compound & space group & case & method & remark & result \\
\hline
amorphous InGaZnO_x (In/Ga/Zn molar ratio 2/2/1) & - & O atom (neighbours Zn at 1.96 Å (which has 4 O), In at 2.04 Å (6 O), In at 2.23 Å (5 O); 2.63 Å from the defect) at interstitial H (charge -1; as H on metal; nearest metals In at 1.8 Å, In at 2.1 Å, Ga at 3.3 Å, Zn at 3.4 Å and In at 3.6 Å) & r²SCAN ΔSCF & not checked against measurements; a learned potential made the glass; usually not the lowest form at this charge; without the cell's charged background, about 0.2 eV higher per unit of positive charge & O 1s XPS binding energy shift vs. the mean over O atoms in the defect-free film -0.94 eV \\
GaN & - & V_Ga-V_N associate, charge +2, spin 1, about Cs symmetry, nucleus: Ga with 4 N at 1.87 to 1.97 Å, 4.67 Å from the atom with the most spin & r²SCAN on HSE06 geometries & - & ⁶⁹Ga nuclear quadrupole coupling eQV_zz/h -25.1 MHz; Voronoi spin population of the atom 0.001 electrons \\
amorphous InGaZnO4 surface at a coverage of 6.9 OH per nm² & - & Al atom (bonded to 3 C, and to O of the surface) of intact adsorbed AlMe3, coverage 0.86 per nm² & r²SCAN ΔSCF on r²SCAN+rVV10 geometries & its lab check passed, but had no case like this; one small patch, and a learned potential made the glass; the surface is metastable, as it has a lower form; its calibration, in a metal, may not carry over; at best metastable, as a reacted form is lower & Al 2p3/2 core-level binding energy (CLBE, from the surface's pre-adsorption vacuum level, aligned to one measured peak) 77.00 eV \\
cubic Sc2O3 & Ia-3, cubic & B_Sc, on the 24d site with 6 O neighbours at a mean 2.12 Å & r²SCAN with HSE06 band edges & the carriers may be the host's own; a charge may not be stable; the host's gap may be too narrow; the carriers probably lie mostly on the host's atoms & (+4/+3) level relative to the valence band maximum 0.53 eV; (+4/+3) level's depth below the conduction band minimum 5.16 eV \\
isolated neutral Br–Au atom pair & - & lowest electronic state found, head-on collision, by centre-of-mass energy & scalar-relativistic Hartree-Fock & not checked against measurements & closest-approach distance at 1000 eV 0.700 Å; closest-approach distance at 3000 eV 0.513 Å \\
MoCl* → Mo* + Cl* on I-precovered Mo(110) (6.2 I/nm²) & - & 1.12 nm² cell & harmonic transition-state theory on optB88-vdW//rev-vdW-DF2 & the same calculation in rev-vdW-DF2 missed its lab check on clean surfaces' barriers; the barrier may be too high, as the path starts above the reactants' lowest state & log10(kf/s⁻¹) at 200 °C 5.0; log10(kf/s⁻¹) at 300 °C 6.2; log10(kf/s⁻¹) at 400 °C 7.1; lg(k_rev/s⁻¹) at 300 °C, site-normalised, unit coverages 4.4 \\
Σ43 (761)[-111] symmetric tilt grain boundary in bcc Ta & - & - & r²SCAN & may depend on the cell's size & shortest Ta-Ta contact 2.61 Å \\
unimolecular decomposition of LaCl3(NH3)(g) to LaCl2(NH3)(g) and Cl(g) & - & - & PBE0-D3(BJ)//ωB97X-D3(BJ) & not checked against measurements & 0 K bond dissociation energy 5.48 eV \\
gaseous ZrF(NH2)⁺ & - & cation of: amidofluorozirconium & ωB97M-V//ωB97X-D3(BJ) & - & spin multiplicity of the ground state 2 \\
EI fragmentation AgCl(N2) + e⁻ → [N2]⁺ + AgCl + 2e⁻ (gas phase) & - & - & PBE0-D3(BJ)//ωB97X-D3(BJ) & not checked against measurements & thermochemical threshold Eth(0 K) 16.27 eV \\
gas-phase reaction AsBr → As + Br & - & - & PBE0-D3(BJ) & - & d_reactant(As-Br), leaving ligand 2.292 Å; Wiberg-Mayer bond order to the leaving group (total) 1.21; relaxed force constant of the bond that breaks 224 N/m; Q_Bader(L), L = leaving ligand, reactant geometry -0.37 e; electronic dissociation energy to unrelaxed fragments 279 kJ/mol \\
gaseous SnMe3(SiCl3) & - & name: trimethyl(trichlorosilyl)tin & ωB97X-D3(BJ) & - & ZPE correction 3.132 eV \\
hexagonal HfPtAl & P-62m, hexagonal & r2SCAN structure & LAK + Boltzmann transport with a constant mean free path & the same calculation in r2SCAN missed its lab check; so anisotropic that a polycrystal's value can lie far from the mean & weak-field ordinary Hall coefficient at 295 K with the magnetic field along the a axis 4.93 ×10⁻¹⁰ m³/C; low-field ordinary RH (295 K, H ∥ c) 4.78 ×10⁻¹⁰ m³/C; orientationally averaged weak-field ordinary Hall coefficient at 295 K 4.88 ×10⁻¹⁰ m³/C \\
beta-Si3N4 & P63/m, hexagonal & H_i, charge -1, no free-carrier scattering, 1e20 defects/cm³ & r²SCAN + T-matrix and Boltzmann transport & this method missed its lab check on dopants that give free carriers; the defect's scattering is probably a little low; this method makes the pure crystal's conductivity far too high & mean phonon scattering rate at 2 THz due solely to defect-induced IFC changes 0.31 ns⁻¹; mean phonon scattering rate at 3 THz due solely to defect-induced IFC changes 3.0 ns⁻¹; mean phonon scattering rate at 4 THz due solely to defect-induced IFC changes 4.5 ns⁻¹; mean phonon scattering rate at 6 THz due solely to defect-induced IFC changes 33 ns⁻¹; mean phonon scattering rate at 8 THz due solely to defect-induced IFC changes 63 ns⁻¹; mean phonon scattering rate at 12 THz due solely to defect-induced IFC changes 78 ns⁻¹ \\
isolated neutral Zr–Bi atom pair & - & lowest electronic state found, relative to the separate atoms & scalar-relativistic CCSD(T) & not checked against measurements; lacks spin-orbit coupling, which matters here; less sure, as one determinant describes the pair poorly & pair interaction energy at an interatomic distance of 1.8 Å 12.50 eV; pair interaction energy at an interatomic distance of 2.2 Å 0.037 eV \\
gaseous MoH2F3⁻ & - & triplet, anion of: trifluorodihydridomolybdenum & ωB97X-D3(BJ) & - & Mo Hirshfeld charge 0.49 e; minimum Hirshfeld charge on a single H atom -0.22 e; maximum H partial atomic charge (Hirshfeld) -0.15 e; minimum Hirshfeld charge on a single F atom -0.39 e; maximum F partial atomic charge (Hirshfeld) -0.36 e; Mo Hirshfeld spin population 1.76 \\